DFT results

compound & method & remark & ratio of additive-assisted to total nitride etch rate & log10 etch rate (nitride, nm/min) & common logarithm of the selectivity for the nitride \\
\hline
HF in the presence of trifluoroacetic acid (TFA) at 250 °C and 10000 Pa & B3LYP-D3(BJ) saddle energies with OrbMol vibrations in Eyring rates & the pressure is the additive's, beside 1,000 Pa of HF & 0.98 & -1.29 & 4.40 \\